First-principles data

crystal, case, functional, remark, result
reaction AlH(CH3)2* → AlH(CH3)* + CH3* on Al-terminated γ-TiAl(110) precovered with 7.3 Br per nm², 1.37 nm² cell, RPBE//rev-vdW-DF2, this method puts whole depositions too far uphill; the surface itself rearranges; the layer rearranges into a lower form than its reference; an adsorbed state may be short-lived; the layer has a lower arrangement that the search missed; may include a further rebuilding of the surface, reaction energy (each species adsorbed separately) -0.01 eV
SiClCH3* → SiCH3* + Cl* on Si-terminated HfSi(210) (b < c < a), -, optB88-vdW//rev-vdW-DF2, not checked against measurements, reaction energy (each species adsorbed separately) 0.14 eV
a-Ga2O3, "reaction Ga-O + HBr → Ga-Br + H-O of one molecule with one Ga-O bond, lowest found in a search over such bonds", rev-vdW-DF2 on r2SCAN+rVV10 geometries, the same calculation in r2SCAN+rVV10 missed its lab check on reaction energies; a learned potential made the glass; the search is unsure in glasses with a metal; the attacked bond doesn't fully break, "reaction energy (from the free gas and the empty glass, negative if favourable) -1.33 eV"
uncovered Pt(111) surface, "reaction F* + SiMe3* → SiMe3F (ligand's removal by a reducing agent's fragment; following SiMe3F → SiMe3* + F*; the grafted Si is bonded to one Pt of the surface), 1.07 nm² cell", RPBE//r2SCAN+rVV10, not checked against measurements; its electronic state is in doubt, "reaction energy (to the separated products) -1.75 eV; reaction energy (to the adsorbed products, before desorption) -1.37 eV; desorption energy of the gaseous product -0.38 eV"
the reaction AlHCl* → AlH* + Cl* on Al/Cu-terminated θ-CuAl2(101), -, r2SCAN+rVV10//rev-vdW-DF2, this method puts whole depositions too far uphill, reaction energy (each species adsorbed separately) -0.02 eV
conversion of adsorbed CH2 and adsorbed oxygen into adsorbed CH and adsorbed OH on Ir(100), -, rev-vdW-DF2, not checked against measurements, reaction energy (each species adsorbed separately) -0.83 eV
the reaction CCHCHC* → CHCHC* + C* on Si-terminated hexagonal MoSi2(10-11), -, rev-vdW-DF2, not checked against measurements, reaction energy (each species adsorbed separately) -0.16 eV
reaction Ru(C2H5)Cp(CO)2* + H* → Ru(C2H5)(CO)2* + CpH* on Ru(10-11), -, r2SCAN+rVV10//rev-vdW-DF2, this method puts whole depositions too far uphill, reaction energy (each species adsorbed separately) -1.01 eV